Crystal & System & Theory & Remark & Result \\
\hline
amorphous Al2O3 with 7.2 OH per nm² & reaction nPrCOOH → C4H7O2* + H* (by O-H scission; nPrCOOH = butanoic acid), 1.11 nm² cell & HSE06-D3(BJ)//r2SCAN+rVV10 & not checked against measurements; one patch of a glass that a learned potential made; the slab has a lower form & reaction energy from the separated reactants to the adsorbed products, with the surface annealed -1.48 eV \\
*CH$_3$CHCHC → *CH$_3$CCHC + *H over Rh(111) & - & RPBE//rev-vdW-DF2 & not checked against measurements & reaction energy for separately adsorbed reactants and products 0.14 eV \\
SiH$_2$I$_2$* dissociation to SiHI$_2$* + H* on the CoSi(100) surface exposing both Co and Si & - & rev-vdW-DF2 & not checked against measurements; an adsorbate has partly split & reaction energy for separately adsorbed reactants and products -0.23 eV \\
Mo(HF)NF$_4$* → MoNF$_4$* + HF* on the Mo/N-terminated β-Mo$_2$N(001) surface & - & rev-vdW-DF2 & this method puts whole depositions too far uphill & reaction energy for separately adsorbed reactants and products -1.27 eV \\
reaction Sc(CH3CH(CH2)CH3)Br2* → Sc(CH3C(CH2)CH3)Br2* + H* on Al/Sc-terminated Al3Sc(111) & - & optB88-vdW//rev-vdW-DF2 & this method puts whole depositions too far uphill & reaction energy for separately adsorbed reactants and products -0.07 eV \\
amorphous SiBCN with 8% H (modelled as Si28B24N54C8H10) & reaction B-C + H2 → B-H + H-C of one molecule with one B-C bond, at one 1.55 Å bond picked as typical, with the attacked B bonded to 2 N and 1 C, and the leaving C to 2 B and 2 Si at angles of 99°, 111° and 118° to the bond & r2SCAN+rVV10 & this method missed its lab check on reaction energies; the glass is a bond-switching model; this glass's gap and easiest reactions may be those of defects & E(product) − E(empty glass) − E(free molecule) 1.11 eV \\
*CH$_3$NHCCH$_2$ → *CH$_2$CNHCH$_2$ + *H over Ru(0001) & - & r2SCAN+rVV10//rev-vdW-DF2 & not checked against measurements & reaction energy for separately adsorbed reactants and products -0.25 eV \\
Zr$_2$Al$_2$O$_7$ in the amorphous state & reaction Zr-O + H2O → Zr-OH + H-O of one molecule with one Zr-O bond, for cleavage of one typical Zr–O bond of length 2.38 Å, Zr center bound to 7 O, departing O bound to 1 Al and 3 Zr, angles at O of 87°, 90° and 129° to the bond & rev-vdW-DF2 on r2SCAN+rVV10 geometries & the same calculation in r2SCAN+rVV10 missed its lab check on reaction energies; a learned potential made the glass; other bonds change too; the search is unsure in glasses with a metal; the molecule splits at another bond first; the attacked bond doesn't fully break & E(product) − E(empty glass) − E(free molecule) 1.58 eV \\
surface reaction MoI(ads) → Mo(ads) + I(ads) on Mo(110) & - & RPBE//rev-vdW-DF2 & this method puts whole depositions too far uphill & reaction energy for separately adsorbed reactants and products -0.15 eV \\
reaction Mo((CH3)3CN)2(N(CH3)2)2* → Mo((CH3)3CN)2(CH3NCH2)(N(CH3)2)* + H* on Si-terminated hexagonal MoSi2(10-11) & - & r2SCAN+rVV10//rev-vdW-DF2 & this method puts whole depositions too far uphill & reaction energy for separately adsorbed reactants and products -0.65 eV \\
borosilicate glass with four B to 15 Si (modelled as Si30B8O72) & reaction B-O + NH3 → B-NH2 + H-O of one molecule with one B-O bond, at one 1.36 Å bond picked as typical, with the attacked B bonded to 3 O, and the leaving O to 1 B and 1 Si at an angle of 125° to the bond & rev-vdW-DF2 on r2SCAN+rVV10 geometries & the same calculation in r2SCAN+rVV10 missed its lab check on reaction energies; the glass is a bond-switching model & E(product) − E(empty glass) − E(free molecule) 0.14 eV \\
the reaction NH3* + O* → NH2* + OH* on Si-terminated C54-TiSi2(111) & - & r2SCAN+rVV10//rev-vdW-DF2 & not checked against measurements & reaction energy for separately adsorbed reactants and products 0.14 eV \\
surface reaction SiH$_3$SiH$_2$SiH$_2$(a) → SiH$_3$SiH$_2$(a) + SiH$_2$(a) over Si-terminated IrSi(011) (axes b < a < c) & - & RPBE//rev-vdW-DF2 & not checked against measurements; an adsorbate has partly split & reaction energy for separately adsorbed reactants and products -1.08 eV \\
*PF$_3$ → *PF$_2$ + *F over Co(0001) & - & RPBE//rev-vdW-DF2 & not checked against measurements & reaction energy for separately adsorbed reactants and products 0.24 eV \\
amorphous InGaZnO$_4$ surface with an OH density of 6.9 nm⁻² & reaction O-H* + O-WF5* → (O)2WF4* + HF (later ligand exchange; following O-H* + WF6 → O-WF5* + HF; the grafted W is bonded to one O and one OH of the surface), 1.16 nm² supercell & r2SCAN+rVV10 & not checked against measurements; one patch of a glass that a learned potential made & energy change of reaction, final state = separated products 0.54 eV; reaction energy with products still adsorbed 0.22 eV; ΔE$_{des}$ of the gaseous product 0.32 eV \\
*CF$_3$C(O)$_2$CHC(O)CF$_2$O → *CF$_3$C(O)$_2$CHC(O)CFO + *F over Cu(111) & - & optB88-vdW//rev-vdW-DF2 & not checked against measurements & reaction energy for separately adsorbed reactants and products -0.67 eV \\
the reaction Ti(N(CH3)2)2CpN* → Ti(N(CH3)2)CpN* + N(CH3)2* on N/Ti-terminated TiN(100) & - & RPBE//rev-vdW-DF2 & this method puts whole depositions too far uphill & reaction energy for separately adsorbed reactants and products -1.00 eV \\
the reaction TiI4* + SiH3* → TiI3* + SiH3I* on Si/Ti-terminated Ti5Si3(0001) & - & optB88-vdW//rev-vdW-DF2 & this method puts whole depositions too far uphill; its magnetic state may differ from rev-vdW-DF2's; the program warned about an electronic state; an adsorbate has partly split & reaction energy for separately adsorbed reactants and products -0.64 eV \\
the reaction C2* → 2 C* on Si-terminated ZrSi2(021) (axes c < a < b) & - & optB88-vdW//rev-vdW-DF2 & not checked against measurements & reaction energy for separately adsorbed reactants and products -0.55 eV \\
amorphous Si$_3$N$_4$ surface with 4.3 NH$_2$ nm⁻² and 4.3 NH nm⁻² & reaction N-H* + Ru(tmm)(CO)3 → N-Ru(CO)3(tmm·H)* (Ru(tmm)(CO)3 = tricarbonyl(trimethylenemethane)ruthenium) at a full inhibitor layer of trichloro(propyl)silane (bound by Si(nPr)Cl3 + H* → SiC3H7Cl2* + HCl; 2.6 per nm²), surface cell area 1.16 nm² & rev-vdW-DF2//r2SCAN+rVV10 & not checked against measurements; its edge-sharing tetrahedra may be unusually reactive; one patch of a glass that a learned potential made; the slab has a lower form & ΔE$_{rxn}$ (separated reactants → adsorbed products) 2.28 eV \\
hydroxylated monoclinic ZrO2(-111), with 4.5 bridging OH per nm² & reaction MoCl5 → MoCl4* + Cl* at a full inhibitor layer of acetylacetone (enol) (bound by Hacac + OH* → C5H7O2* + H2O; 3.0 per nm²), 1.33 nm² cell & HSE06-D3(BJ)//r2SCAN+rVV10 & not checked against measurements & ΔE$_{rxn}$ (separated reactants → adsorbed products) -0.37 eV \\
reaction Co(tmeda)* → Co(CH3N(CH3)CH2CHN(CH3)CH3)* + H* on Al/Co-terminated CoAl(110) & tmeda: tetramethylethylenediamine & optB88-vdW//rev-vdW-DF2 & this method puts whole depositions too far uphill & reaction energy for separately adsorbed reactants and products 0.22 eV \\
the reaction CH4* → CH3* + H* on Ir(111) precovered with 5.8 I per nm² & 1.03 nm² cell & optB88-vdW//rev-vdW-DF2 & not checked against measurements & reaction energy for separately adsorbed reactants and products 0.13 eV \\
*CH$_3$CH$_2$OH → *CH$_3$CHOH + *H over W(110) & - & r2SCAN+rVV10//rev-vdW-DF2 & not checked against measurements & reaction energy for separately adsorbed reactants and products -0.70 eV \\